Computed values

According to TASK, a Ge vacancy near the SiO₂/strained Si₀.₇₅Ge₀.₂₅(110) interface (in-plane lattice parameter of Si) (4.8 angstroms inside the Si₀.₇₅Ge₀.₂₅ from interface 1, at a site with 1 Ge and 3 Si bonds) (remark: one site in one model; shallow levels aren't counted; a nearby site is lower; a lower state of another sort isn't counted; the carrier is trapped on other atoms nearby) has a most stable defect charge state with the Fermi energy at the valence-band maximum of Si₀.₇₅Ge₀.₂₅ of 0.00 e and a most stable defect charge when the Fermi energy is at the bottom of the Si₀.₇₅Ge₀.₂₅ conduction band of -2 e.